Computed values

Within rev-vdW-DF2 on r2SCAN+rVV10 geometries, the reaction Si-O + HBr → Si-Br + H-O of one molecule with one Si-O bond in B/P co-doped amorphous silica (3 B and 2 P per 14 Si, Si₂₈B₆P₄O₇₅ supercell) (single site chosen for a low-energy product: bond length 1.6 Å, Si under attack bound to 4 O, departing O bound to 1 B and 1 Si with a bond angle of 140°) (remark: barely checked against measurements; the glass is a bond-switching model; probably about 0.2 eV too low, to judge by coupled cluster on molecules) is found to have an ETS (vs. free gas + empty glass) of 1.43 eV and a barrier to reaction from the molecule's energetically most favourable state beside the bond of 1.67 eV.
The reaction Sn-O + NH3 → Sn-NH2 + H-O of one molecule with one Sn-O bond in non-crystalline SnO₂ (single 2.01 Å bond picked for low TS energy, attacked Sn 6-fold coordinated by O, leaving O 3-fold coordinated by Sn with its other bonds at 132° and 138° to this one) was studied in rev-vdW-DF2 on r2SCAN+rVV10 geometries (remark: barely checked against measurements; a learned potential made the glass; other bonds change too; probably about 0.2 eV too low, to judge by coupled cluster on molecules; the search is unsure in glasses with a metal; the attacked bond doesn't fully break), where its ETS (vs. free gas + empty glass) equals 0.61 eV.
The reaction Si-C + HCl → Si-Cl + H-C of one molecule with one Si-C bond in amorphous silicon oxycarbide with 9% C and no H (modelled as Si42C10O64) (lowest found in a search over such bonds) was studied in r2SCAN on r2SCAN+rVV10 geometries (remark: barely checked against measurements; the glass is a bond-switching model; probably about 0.2 eV too low, to judge by coupled cluster on molecules), where its ETS (vs. free gas + empty glass) equals 1.40 eV.
Within rev-vdW-DF2 on r2SCAN+rVV10 geometries, the reaction Se-Se + H2 → Se-H + H-Se of one molecule with one Se-Se bond in amorphous GeSe2 (mean over 2 typical bonds) (remark: barely checked against measurements; a learned potential made the glass; probably about 0.2 eV too low, to judge by coupled cluster on molecules) is found to have an ETS (vs. free gas + empty glass) of 1.51 eV and a barrier to reaction from the molecule's energetically most favourable state beside the bond of 1.49 eV.
The reaction Si-O + H2S → Si-SH + H-O of one molecule with one Si-O bond in amorphous Si2N2O (at one 1.64 Å bond picked as typical, with the attacked Si bonded to 1 O and 3 N, and the leaving O to 2 Si at an angle of 114° to the bond) was studied in r2SCAN+rVV10 (remark: barely checked against measurements; a learned potential made the glass; probably about 0.2 eV too low, to judge by coupled cluster on molecules; the highest of 2 saddles; the attacked bond doesn't fully break), where its ETS (vs. free gas + empty glass) equals 3.54 eV.
The reaction Si-H + H2S → Si-SH + H2 of one molecule with one Si-H bond in non-crystalline SiC hydrogenated to 42 at.% H (cell formula Si₄₀C₄₄H₆₀) (for a single site chosen for its low-energy transition state, bond length 1.5 Å, the Si under attack bound to 1 H and 3 C and the departing H to 1 Si) was studied in r2SCAN on r2SCAN+rVV10 geometries (remark: barely checked against measurements; the glass is a bond-switching model; probably about 0.2 eV too low, to judge by coupled cluster on molecules), where its ETS (vs. free gas + empty glass) equals 1.84 eV and its barrier to reaction from the molecule's energetically most favourable state beside the bond equals 1.54 eV.
The reaction Zn-O + H2 → Zn-H + H-O of one molecule with one Zn-O bond in non-crystalline InGaZnO₄ (min. found across such bonds) was studied in r2SCAN on r2SCAN+rVV10 geometries (remark: barely checked against measurements; a learned potential made the glass; probably about 0.2 eV too low, to judge by coupled cluster on molecules; the search is unsure in glasses with a metal; reducing the cations instead may be far more favourable), where its ETS (vs. free gas + empty glass) equals 0.95 eV.
The reaction Mg-O-H* + AlMe3 → Mg-O-AlMe2* + CH4 (next cycle's ligand exchange; following O-H* + MgCp2 → O-Mg(C5H5)* + CpH and then O-Mg(C5H5)* + H2O → O-Mg(OH)* + CpH; the grafted Mg is bonded to two O and one OH of the surface) on α-cristobalite SiO₂(101) surface with 4.9 single silanol groups/nm² (simulation box cross-sectional area: 1.63 nm2) was studied in r2SCAN+rVV10 (remark: this method missed its lab check on barriers; the reference surface relaxed to a lower form; the starting fragment isn't quite the equation's; the surface rearranged as it relaxed), where its TS energy relative to isolated reactants equals -0.44 eV and its reverse barrier from the adsorbed products equals 1.20 eV.